Simulation summary

When a neutral v$_\text{Ru}$ center in RuOsSe$_4$ in P2/m (24-atom cell) is calculated with DFT (r2SCAN), the average outward displacement of the defect's nearest neighbors is 0.029 angstrom and the maximum host-atom displacement is 0.080 angstrom.
When a neutral v$_\text{Sb}$ center in BaSrAg$_2$Sb$_2$ in P$\bar{3}$m1 (24-atom cell) is calculated with DFT (r2SCAN), the average outward displacement of the defect's nearest neighbors is -0.086 angstrom and the maximum host-atom displacement is 0.087 angstrom.
When a neutral v$_\text{Sr}$ center (12-fold site) in Sr$_3$Pd$_4$Sb$_4$ in Pmmm (33-atom cell) is calculated with DFT (r2SCAN), the average outward displacement of the defect's nearest neighbors is -0.016 angstrom and the maximum host-atom displacement is 0.064 angstrom.
When a neutral v$_\text{Te}$ center (next to 2 Hg and 2 Zn) in HgZnSeTe in Pm (24-atom cell) is calculated with DFT (r2SCAN), the average outward displacement of the defect's nearest neighbors is -0.161 angstrom and the maximum host-atom displacement is 0.818 angstrom.
We ran DFT (r2SCAN) on a neutral Si-on-Sn antisite (next to 2 C) in Sn2Si5C6Ge in P1 (28-atom cell) and found that its average outward displacement of the defect's nearest neighbors is -0.214 angstrom and its maximum host-atom displacement is 0.222 angstrom.
When a neutral Al$_\text{Sc}$ center in Sc$_2$Cu$_3$Al in P6$_3$/mmc (36-atom cell) is calculated with DFT (r2SCAN), the average outward displacement of the defect's nearest neighbors is -0.021 angstrom and the maximum host-atom displacement is 0.086 angstrom.
We ran DFT-PBEsol on a neutral v$_\text{Ge}$ center (site 1 of 4) in La$_2$FeGe$_4$ in Amm2 (35-atom cell) and found that its average outward displacement of the defect's nearest neighbors is 0.183 angstrom and its maximum host-atom displacement is 0.185 angstrom.
We ran DFT (r2SCAN) on a neutral v$_\text{Cu}$ center in Ag$_7$Cu in P4/mmm (32-atom cell) and found that its average outward displacement of the defect's nearest neighbors is -0.041 angstrom and its maximum host-atom displacement is 0.067 angstrom.
We ran DFT (r2SCAN) on a neutral v$_\text{Hf}$ center (site 6 of 6) in Hf$_6$TiC$_5$N$_2$ in Cm (42-atom cell) and found that its average outward displacement of the defect's nearest neighbors is 0.136 angstrom and its maximum host-atom displacement is 0.148 angstrom.
When a neutral Ti$_\text{Ta}$ center in TiTaAlN in P$\bar{6}$m2 (32-atom cell) is calculated with DFT (r2SCAN), the average outward displacement of the defect's nearest neighbors is -0.025 angstrom and the maximum host-atom displacement is 0.028 angstrom.
When a neutral v$_\text{P}$ center in SrLaPSe in R3m (28-atom cell) is calculated with DFT-PBEsol, the average outward displacement of the defect's nearest neighbors is 0.113 angstrom and the maximum host-atom displacement is 0.148 angstrom.
We ran DFT (r2SCAN) on a neutral Ir$_\text{Hf}$ center (site 1 of 3) in Hf$_6$Ir$_5$Rh in P$\bar{1}$ (24-atom cell) and found that its average outward displacement of the defect's nearest neighbors is -0.011 angstrom and its maximum host-atom displacement is 0.118 angstrom.
We ran DFT (r2SCAN) on a neutral v$_\text{N}$ center (site 2 of 5) in ZrTi$_3$NbN$_5$ in R3m (40-atom cell) and found that its average outward displacement of the defect's nearest neighbors is 0.045 angstrom and its maximum host-atom displacement is 0.111 angstrom.
When a neutral v$_\text{In}$ center (site 4 of 4) in In$_8$As$_7$Sb in R3 (32-atom cell) is calculated with DFT (r2SCAN), the average outward displacement of the defect's nearest neighbors is -0.032 angstrom and the maximum host-atom displacement is 0.479 angstrom.
When a neutral Al$_\text{Co}$ center in TiCoAl$_4$ in Amm2 (36-atom cell) is calculated with DFT (r2SCAN), the average outward displacement of the defect's nearest neighbors is 0.052 angstrom and the maximum host-atom displacement is 0.152 angstrom.
We ran DFT (r2SCAN) on a neutral v$_\text{Cl}$ center in Li$_2$ClBr in P$\bar{4}$m2 (32-atom cell) and found that its average outward displacement of the defect's nearest neighbors is -0.052 angstrom and its maximum host-atom displacement is 0.067 angstrom.